First-principles data

We ran HSE06-D3(BJ) on r2SCAN+rVV10 geometries on a bilayer of GaSe-type Ga2SeTe (Se-Ga-Ga-Te from the bottom) on SnSe2 in AbC CbbC stacking (sites lettered from the bottom, anions in capitals, strained to a common lattice) (remark: not checked against measurements) and found that its electrostatic potential step (vacuum above minus below) is 365.5 mV.

We ran ωB97M-V/SMD//B3LYP-D4 with 12 explicit outer waters plus a DLPNO-CCSD(T) correction found without them on the aqueous equilibrium [Y(C2H4NO2)(H2O)6]²⁺ ⇌ [Y(C2H4NO2)(OH)(H2O)5]⁺ + H⁺ (ligand, in any protonation state: glycinate) (remark: the same calculation in ωB97M-V/SMD missed its lab check; the method's mean absolute error on like measurements is 1.9 log units) and found that its pKa at 25 °C is 7.8.